- trigonal Ru3Rh2Co7 [P3m1], ruthenium-site silver (AgRu) (site 1 of 3), with 11.1% silver: GGA-PBEsol average DOS within approximately ±0.4 eV of the Fermi level 1.155 states/eV per atom, spin polarisation near the Fermi level -14.96 %, total spin moment per cell 36.09 μB, largest local spin magnetic moment μ_spin 1.783 μB